Formula & Space group & Case & Theory & Remark & Result \\
\hline
cubic WN (tungsten mononitride) & Pm$\bar{3}$m, No. 221 & point defect F$_\text{i}$, minimum-energy configuration, F_N plus kicked-out N, F coordination 4 W + 1 N, off-lattice host N, F$_{2}$(g) as the F reservoir & r2SCAN+rVV10 on rescaled r2SCAN geometries & not checked against measurements; the lowest interstitial has a host atom off its site, which may take a high barrier to reach; in the undisturbed crystal it would dissolve less, bind to vacancies much more strongly and perhaps move faster & dissolution energy neglecting zero-point vibrations -1.26 eV; solution energy including r2SCAN zero-point energy -1.23 eV \\
trigonal W$_{2}$C (ditungsten carbide) & P$\bar{3}$1m, No. 162 & point defect Mo$_\text{i}$ & DFT (r2SCAN) & not checked against measurements & solution energy of Mo relative to bulk Mo 5.87 eV \\
interstitial B in amorphous Ti$_{37}$Al$_{27}$C$_{36}$ & - & inserted into the largest voids, then relaxed, average over sites & RPBE on r2SCAN geometries & not checked against measurements; a learned potential made the glass; the glass settled further at some sites & solution energy relative to bulk B 0.05 eV \\
Si$_{36}$N$_{22}$C$_{28}$H$_{54}$ model of a-SiCN:H at 39 at% H & - & one triplet O2 molecule, lowest-energy site in one cell, centered 2.79 Å from the nearest atom of the pristine glass, shortest contact O–H 2.67 Å & r2SCAN+rVV10 & not checked against measurements; the glass is a bond-switching model; the search can miss sites where the gas takes an electron or reacts & E$_{sol}$ (vs. free gas, < 0 if bound) -0.26 eV; ZPE correction to the solution energy 0.01 eV \\
glassy HfSiO$_{4}$ & - & one N2 molecule, lowest-energy site in one cell, centered 2.97 Å from the nearest atom of the pristine glass, shortest contact N–Hf 2.65 Å & r2SCAN+rVV10 & not checked against measurements; a learned potential made the glass & E$_{sol}$ (vs. free gas, < 0 if bound) -0.38 eV; ZPE correction to the solution energy 0.04 eV \\
interstitial Cu in amorphous Si$_{2}$N$_{2}$O & - & charge -1, Fermi level at the gap centre, ⟨lowest-energy site⟩ averaged over the simulation cells & DD-PBE0 on r2SCAN geometries & not checked against measurements; a learned potential made the glass; the guest binds to a flaw of the glass in some cells & incorporation energy relative to an isolated Cu atom -0.98 eV \\
interstitial Ru in amorphous GeSe$_{2}$ & - & charge 0 e, most stable site in each amorphous cell, cell-averaged & PBEsol on r2SCAN geometries & not checked against measurements; a learned potential made the glass; the guest binds to a flaw of the glass in some cells; this method may prefer other sites & solution energy relative to bulk Ru -0.33 eV; incorporation energy relative to an isolated Ru atom -8.10 eV \\
cubic Al$_{3}$Sc (scandium trialuminide) & Pm$\bar{3}$m, No. 221 & point defect B$_\text{i}$, lowest-energy site, B coordinated by 4 Al and 2 Sc, B from B$_{2}$H$_{6}$ with H$_{2}$ as by-product & PBEsol on rescaled r2SCAN geometries & not checked against measurements & dissolution energy neglecting zero-point vibrations 1.62 eV; solution energy including r2SCAN zero-point energy 1.31 eV \\
trigonal Ta$_{2}$N (ditantalum nitride) & P$\bar{3}$1m, No. 162 & point defect Ru$_\text{Ta}$ & RPBE on r2SCAN geometries & not checked against measurements & solution energy of Ru relative to bulk Ru and bulk Ta 2.07 eV \\
hexagonal NbN (niobium nitride) & P$\bar{6}$m2, No. 187 & point defect Ru$_\text{N}$, chemical potentials bounded by the elemental phases or spontaneous vacancy formation, competing compounds not considered & optB86b-vdW on r2SCAN geometries & not checked against measurements; may not be converged with the cell's size & Ru impurity formation energy in the Nb-rich limit, referenced to bulk Ru 7.26 eV; Ru impurity formation energy in the N-rich limit, referenced to bulk Ru 9.93 eV \\
Ti5Si3 & P63/mcm & Mo on Si's site, rich limits set by the pure elements or spontaneous vacancies, ignoring other compounds & DFT (r2SCAN) & not checked against measurements & Mo impurity formation energy in the Ti-rich limit, referenced to bulk Mo 1.03 eV; Mo impurity formation energy in the Si-rich limit, referenced to bulk Mo 3.20 eV \\
WSi2 & I4/mmm & interstitial Ru & optB86b-vdW on r2SCAN geometries & not checked against measurements; may not be converged with the cell's size & solution energy of Ru relative to bulk Ru 5.02 eV \\
orthorhombic NiSi (nickel monosilicide) & Pnma, No. 62 & point defect Mg$_\text{Ni}$, chemical potentials bounded by the elemental phases or spontaneous vacancy formation, competing compounds not considered & DFT (r2SCAN) & not checked against measurements & Mg impurity formation energy in the Ni-rich limit, referenced to bulk Mg 2.84 eV; Mg impurity formation energy in the Si-rich limit, referenced to bulk Mg 1.90 eV \\
cubic ZrN (zirconium nitride) & Fm$\bar{3}$m, No. 225 & point defect C$_\text{i}$, most stable site, C takes a site of N and pushes that atom out, C next to 1 N, host N displaced off the lattice sites, C taken from diamond & DFT (r2SCAN) & not checked against measurements & dissolution energy neglecting zero-point vibrations 3.99 eV \\
cubic AlIr & Pm$\bar{3}$m, No. 221 & O bound to the Al vacancy, O coordinated by 4 Al and 1 Ir, one Ir displaced from its site onto the Al sublattice, vacancy formation energy included, O from H$_{2}$O with H$_{2}$ as by-product, removed Al referenced to elemental Al & RPBE on rescaled r2SCAN geometries & not checked against measurements; the real crystal is probably full of vacancies, unlike this ideal one & dissolution energy neglecting zero-point vibrations 4.28 eV; solution energy including r2SCAN zero-point energy 4.06 eV \\
interstitial Al in amorphous MgSiO$_{3}$ & - & charge +1, Fermi level at the gap centre, ⟨lowest-energy site⟩ averaged over the simulation cells & r2SCAN+rVV10 on r2SCAN geometries & not checked against measurements; a learned potential made the glass & solution energy relative to bulk Al -1.12 eV; incorporation energy relative to an isolated Al atom -4.86 eV \\